First-principles data

The (001) surface of Be2GeSiAs4 (space group I-4) (ending in half a plane of As over BeSi, from the bulk band edges) was studied in HSE06, where its electron affinity equals 4.46 eV.

The (001) facet of tetragonal Ta5Mn (space group P4/mmm) (outermost layer half a plane of Mn, subsurface Ta) was studied in r²SCAN, where its change in distance of the outermost Mn atoms from the slab midplane on relaxation equals -0.34 Å.

Within r²SCAN with HSE06 band edges, Ag_{Zn} in tetragonal AgZnAsO4 (space group I-4) (remark: further charges may be stable) is found to have a (0/-1) CTL above the VBM of 1.38 eV and a (0/-1) CTL below the CBM of 1.42 eV.

Within r²SCAN with HSE06 band edges, Li on Cd's site in CdGa4As4S (space group R3m) (in the growth that favours it most) is found to have a defect formation energy E^f for a mid-gap Fermi level of 0.17 eV.

Within r²SCAN, the (100) facet of tetragonal CeRh2P2 (space group P4/nmm) (outermost layer CeRh2P2, subsurface CeRh2P2) is found to have a surface formation energy of 1.11 J m⁻².

The (100) facet of Heusler Co2VGa (outermost layer half a plane of Co, subsurface VGa) was studied in r²SCAN, where its change in distance of the outermost Co atoms from the slab midplane on relaxation equals -0.15 Å.

Within r²SCAN, the (121) surface of Y3Cu4Ge4 (space group Immm) (ending in Cu over Ge) is found to have a surface formation energy of 1.27 J m⁻².

Within r²SCAN with HSE06 band edges, F on O's site in Y2MoO3(SeO3)3 (space group P-1) (site 2i at 0.08 0.6 0.38) is found to have a number of unpaired electrons in the +1 charge state of 0.00, a number of unpaired electrons in the 0 charge state of 1 and a number of unpaired electrons in the -1 charge state of 0.00.

Within r²SCAN+U, the (001) surface of Sr2SnVO6 (space group P21/c) (ending in Sr2O2 over 2 O, from the bulk band edges) is found to have a VBM depth below vacuum of 2.66 eV.

The (110) surface of Al4SbAs3 (space group P-43m) (ending in Al2As2 over Al2SbAs, from the bulk band edges) was studied in r²SCAN+rVV10, where its electron affinity equals 4.28 eV.

The (10-14) facet of hexagonal Er2NiAs2 (space group P6_3/mmc) (outermost layer As, subsurface Er) was studied in r²SCAN, where its change in distance of the outermost As atoms from the slab midplane on relaxation equals -0.11 Å.

Within PBE0, a nearest-neighbor C_{N}–Ti_{Si} pair in beta-Si3N4 (space group P6_3/m) is found to have a binding energy of the complex (> 0 is attractive) for C_{N}^{+1} + Ti_{Si}^{0} ⇌ (C_{N}–Ti_{Si})^{+1} of -0.27 eV, a binding energy of the complex (> 0 is attractive) for C_{N}^{0} + Ti_{Si}^{0} ⇌ (C_{N}–Ti_{Si})^{0} of -0.39 eV, a binding energy of the complex (> 0 is attractive) for C_{N}^{-1} + Ti_{Si}^{0} ⇌ (C_{N}–Ti_{Si})^{-1} of 0.05 eV and a binding energy of the complex (> 0 is attractive) for C_{N}^{-1} + Ti_{Si}^{-1} ⇌ (C_{N}–Ti_{Si})^{-2} of -1.18 eV.